Simulation summary

1. NiO (space group Fm-3m), -2.4% biaxial strain in the (001) plane: WC (remark: doubtful) D(E) averaged from about 0.2 eV below to about 0.2 eV above EF 0.954 states/eV per atom, average electron speed at the Fermi level 4.077 10⁵ m/s
2. monoclinic Ge1 Ni1 Pt3 Si3 (space group No. 6), at 12 GPa: PBE atomic volume 14.1 Å³ per atom